Q: What does DFT-HSE06 give for Ga5N3Se2S (space group Pmm2, No. 25) (remark: doubtful: it includes the strain energy of another functional's geometry)?
A: The Ga5N3Se3–Ga5N3S3 mixing energy (Pmm2 endmembers as reference) is 14.54 meV atom⁻¹.